Computed values

Crystal; Case; Functional; Remark; E_TS relative to the separated reactants [eV]; Activation barrier from the adsorbed state [eV]; Energy change of reaction from isolated reactants to adsorbed products [eV]; Reaction energy from the separated reactants to the separated products [eV]
amorphous SiO2 with 4.1 OH per nm²; "reaction [C7H17NO2Si]H* + MoO2Cl2 → [C7H17NO2Si]MoO2Cl* + HCl at a full inhibitor layer of (3-aminopropyl)triethoxysilane (bound by APTES + H* → SiC7H18NO2* + C2H6O; 1.4 per nm²), 1.45 nm² cell"; r2SCAN+rVV10; "not checked against measurements; one patch of a glass that a learned potential made; the slab has a lower form"; 0.36; 1.36; -0.06; 0.35